According to DFT-r2SCAN, Nb2MnAl5 [P-4m2] has a volume of 15.9 Å³ per atom.
At the DFT-r2SCAN level, GaSi2 [R-3m] shows a volume of 20.1 Å³ per atom.